Within RPBE at r2SCAN's lattice, a C_i-H_i pair in 4H-silicon carbide (4H polytype, charge 0, Cs symmetry, local vibrational mode: the 2nd highest of 7, a bend or wag of H across its bond to C) is found to have a harmonic vibrational frequency of 1434 cm⁻¹.
An H atom (neighbours Zn at 1.75 Å (which has 3 O), In at 2.01 Å (4 O); nearest O at 2.70 and 2.78 Å) at an O vacancy holding one H (charge +1; as H on metal; the missing O was bonded to 1 In and 2 Zn; nearest metals Zn at 2.0 Å, In at 2.1 Å, Zn at 2.3 Å, Ga at 2.8 Å and Ga at 3.0 Å) in InGaZnO4 in the amorphous state was studied in LAK on r2SCAN geometries (remark: such values missed their lab check, which had only other elements; a learned potential made the glass), where its ²H quadrupolar coupling constant (C_Q) equals 0.051 MHz and its EFG tensor asymmetry equals 0.17.
The reaction Si-Si + H2O → Si-OH + H-Si of one molecule with one Si-Si bond in a-Si:H with C_H = 10 at.% (simulation cell: H12Si108) (attack on Si bonded to 4 Si at one representative 2.35 Å bond, displacing Si bonded to 4 Si at 98°, 100° and 102° to the breaking bond) was studied in rev-vdW-DF2 on r2SCAN+rVV10 geometries (remark: the same calculation in r2SCAN+rVV10 missed its lab check on reaction energies; a learned potential made the glass; some cells of the glass have a lower form), where its energy of the product minus that of the free molecule plus the empty glass equals 0.62 eV.
Within DFT (LDA), tetragonal P42/nmc ZrO2 with Sr substituting 3.12% of the cation sites and charge-compensating vacancies on 1.56% of the O sites (coherent with the (001) plane of the polar phase at -2% biaxial strain, in its own most stable orientation, one SQS supercell (Zr31SrO63)) (remark: not checked against measurements) is found to have a short lattice constant of the pseudocubic cell of 4.921 angstrom, an intermediate axis length of the pseudocubic unit cell of 5.118 angstrom and a max(a_pc, b_pc, c_pc) of 5.135 angstrom.